rev-vdW-DF2 gives a layer of atomic O on the Ru(10-11) surface (4.5 O atoms/nm²) (remark: this method missed its lab check on pure metals) a mean adsorption energy per O atom (O taken from gaseous H2O minus H2, negative if exothermic) of -0.59 eV.